Computed values

[HSE06 hybrid DFT] HfZrO4 [Pc, No. 7], F_O-La_Hf associate, ordered phase of the alloy, minimum-energy defect configuration at each q (remark: the supercell may bias an open shell's anisotropy; not checked against measurements): change in formation energy at a hydrostatic volume change of -1.5% (charge -1, Fermi level at the valence band top) = 336 meV, change in formation energy at a hydrostatic volume change of +1.5% (charge -1, Fermi level at the valence band top) = -319 meV, change in formation energy at +2% biaxial strain in the (001) plane (charge -1, Fermi level at the valence band top) = -512 meV, change in formation energy at -1% strain under uniaxial stress along [100] (charge -1, Fermi level at the valence band top) = 43 meV
[harmonic transition-state theory on rev-vdW-DF2] reaction Hf(N(CH3)2)(NH2)(Cp)* → Hf(NH2)(Cp)* + N(CH3)2* on Hf/N-terminated HfN(100) (remark: this method missed its lab check on barriers): log10 of the forward rate constant in s⁻¹ (200 °C) = 1.6, log10 of the forward rate constant in s⁻¹ (300 °C) = 3.6, log10 of the forward rate constant in s⁻¹ (400 °C) = 5.0, log10 of the backward rate constant in s⁻¹ (300 °C, per site at unit coverages) = 5.4
[ωB97X-D3(BJ)] reaction of In(CH3)(OH)2 with H2O to form In(OH)3 and CH4 in the gas phase: In-C distance (reacting bond in the first reactant) = 2.12 Å, In-C Mayer bond order (reacting bond in the first reactant) = 1.08, Hirshfeld charge on the In in the first reactant = 0.73 e, H-O distance (reacting bond in the second reactant) = 0.96 Å, H-O Mayer bond order (reacting bond in the second reactant) = 1.00
[LAK with a full core hole on r2SCAN geometries] indium zinc oxide (amorphous, 5 In per 1 Zn), O atom (neighbours In at 2.10 Å (which has 6 O), In at 2.19 Å (6 O), In at 2.29 Å (6 O), In at 2.39 Å (6 O)), quenched, defect-free, sample ID 6, 1 eV broadening applied, energy calibrant: measured ZnO peak (remark: such values missed their lab check; a learned potential made the glass): onset of the O K-edge absorption (where the cross-section reaches 0.25 Mb) = 531.06 eV, centroid of the O K-edge absorption (over 528 to 548 eV) = 538.14 eV, peak energy of the O K-edge absorption (1st of 5 peaks) = 532.4 eV, peak energy of the O K-edge absorption (2nd of 5 peaks) = 535.9 eV, peak energy of the O K-edge absorption (3rd of 5 peaks) = 538.3 eV, peak energy of the O K-edge absorption (4th of 5 peaks) = 540.7 eV
[PBEsol ΔSCF on HSE06 geometries] Si3N4/Al0.25Ga0.75N system (polar Al0.25Ga0.75N orientations), N atom (bonded to 3 Si at 1.66 to 1.73 Å; 2.3 Å from the defect's centre; 3.9 Å into the amorphous Si3N4 from the interface at the N face (000-1) of Al0.25Ga0.75N) at an N vacancy (charge -1; 4.0 Å into the amorphous Si3N4 from the interface at the N face (000-1) of Al0.25Ga0.75N) in a stack (remark: atoms' shifts narrowly missed their lab check; one small model of the interface; a bond of the stack has broken; includes this model's interface dipole): core-level N 1s binding-energy shift (relative to the mean line inside the Al0.25Ga0.75N without the defect) = -0.69 eV, initial-state part of the N 1s shift (relative to the mean line inside the Al0.25Ga0.75N without the defect) = -1.39 eV, final-state (screening) part of the N 1s shift (relative to the mean line inside the Al0.25Ga0.75N without the defect) = 0.70 eV
[r2SCAN meta-GGA] Mn diffusion along the coincidence interface of Cu(111) with O-terminated α-Al2O3(0001), periodic interface cell with 13:4 surface cells, 13.9° between the lattices, Al2O3 strain -4.2% × -4.2% (remark: this method missed its lab check; an idealized interface; metastable, as the host can rebuild around the defect): migration barrier of the pair of substitutional Mn and a vacancy on Cu sites (along [-101]) = 1.36 eV, migration barrier of the pair of substitutional Mn and a vacancy on Cu sites (along [1-21]) = 1.36 eV
[ωB97X-D3(BJ)] gaseous RhHClF(PF3): dipole moment = 1.76 D
[RPBE//rev-vdW-DF2] decomposition of chemisorbed or physisorbed SiCl3CH3 to surface-bound SiCl2CH3 and Cl on Co/Si-terminated CoSi2(110): energy of the transition state relative to the gas-phase reactant = 1.26 eV
[r2SCAN on PBEsol geometries] amorphous Ru30Ta45N25, melt-quenched (remark: a learned potential made the glass): rough share of the projected density of states at the Fermi level (on Ru) = 47 %, rough share of the projected density of states at the Fermi level (on Ta) = 49 %, rough share of the projected density of states at the Fermi level (on N) = 4 %
[rev-vdW-DF2] atomic H on Si-terminated IrSi(011) (b < a < c setting) with 19.1 Ir per nm² preadsorbed, slab cell with a surface area of 1.57 nm²: shortest bond from adsorbate H to surface Ir = 1.58 Å
[r2SCAN-D4//ωB97X-D3(BJ)] precursor complex for gas-phase protolysis, ZnCl2 + CH3CH(CH3)OH → Zn(CH3CH(CH3)O)Cl + HCl, singlet state (remark: not checked against measurements): enthalpy at 298 K relative to the separated reactants = -82.1 kJ/mol
[PBEsol on HSE06 geometries] zinc-blende SiGe [F-43m], interstitial Mn, an ordered alloy, charge +2, spin 5/2, about Td symmetry, nucleus: Ge with 4 Si at 2.40 Å, 4.91 Å from the atom with the most spin, mean of 4 alike (remark: the isotropic part lacks core polarization): isotropic ⁷³Ge hyperfine coupling a = -0.21 MHz, axial ⁷³Ge hyperfine coupling b (A∥ = a + 2b) = -0.33 MHz
[HSE06 ΔSCF on r2SCAN geometries] monoclinic ZrO2 [P2_1/c, No. 14], Nb_Zr-Si_Zr associate, charge +1, atom: Nb with 7 O at 1.93 to 2.26 Å, part of the defect (remark: such values missed their lab check, which had only other elements): core-level Nb 3d binding-energy shift (relative to Nb on Zr's site at charge +1) = -0.38 eV
[HSE06 on r2SCAN+rVV10 geometries] wurtzite AlN co-doped with Li (16.7% of cation sites) and Ta (16.7% of cation sites), unstressed, disorder represented by a single Al32Li8Ta8N48 quasirandom cell (remark: this method missed its lab check): theoretical band gap (counting any defect levels) = 1.73 eV
[optB86b-vdW on r2SCAN geometries] ZrN [Fm-3m, No. 225], magnesium diffusing by the vacancy mechanism, occupying the Zr lattice site, associated with a missing Zr atom (remark: not checked against measurements; activation energies built on it missed their lab check): migration barrier (in all three dimensions) = 4.18 eV, top of the highest hop in which the guest moves (above the lowest guest-vacancy pair) = 2.30 eV
[r2SCAN ΔSCF on r2SCAN+rVV10 geometries] hydroxylated α-Al2O3(0001) (15.3 bridging OH/nm²), Si atom (in a molecule with no bond to the surface; bonded to 2 H and 2 N) of intact adsorbed SiH2(NHtBu)2, θ = 0.73 nm⁻² (remark: its lab check passed, but had no case like this): core-level Si 2p3/2 binding energy (from the vacuum level of the adsorbate-free surface, calibrated to one measured line) = 105.53 eV